Computed values

## Ag2CaGe in Fm-3m
DFT (PBEsol) results
volume per atom: 19.2 Å3/atom

## tetragonal HgCu5 in #123
DFT-LDA results
volume per atom: 12.1 Å3/atom

## tetragonal Ti4N5 in #87
PET-OMAD-S (machine-learned potential) results
volume per atom: 9.9 Å3/atom

## tetragonal Ba4BiTe2I in #139
r2SCAN meta-GGA results
volume per atom: 45.1 Å3/atom